* regular O site near the interface between amorphous InGaZnO₄ and amorphous SiO₂ on top of it, model 2, 1.3 Å into the amorphous InGaZnO4 from interface 2, total charge +1, reaction: O-H → H on another O, sought towards the channel's middle: r2SCAN meta-GGA (remark: one path at one site in one model; not checked against measurements) forward barrier 1.29 eV, reverse barrier 0.28 eV, reaction energy (final less initial state) 1.01 eV
* AlScAg₂ (#225): LAK (remark: not checked against measurements) ballistic conductance per area (across the (001) plane) 0.470 ×10¹⁵ S/m², ballistic conductance per area (across the (110) plane) 0.485 ×10¹⁵ S/m², ballistic conductance per area (across the (111) plane) 0.517 ×10¹⁵ S/m², ballistic conductance per area (mean over all planes) 0.493 ×10¹⁵ S/m²
* gas-phase reaction Ti(NMe2)3(OtBu) → Ti(NMe2)3 + OtBu: PBE0-D3(BJ) Ti-O distance to the leaving ligand in the reactant 1.802 Å, total Wiberg-Mayer bond order to the leaving ligand 0.92, relaxed force constant of the bond that breaks 335 N/m, Bader charge on the leaving ligand in the reactant -0.62 e, electronic dissociation energy to unrelaxed fragments 481 kJ/mol
* decomposition of adsorbed CHCO to adsorbed CH and adsorbed CO on the Ru(10-11) surface: optB88-vdW//rev-vdW-DF2 (remark: not checked against measurements) reaction energy (each species adsorbed separately) -1.20 eV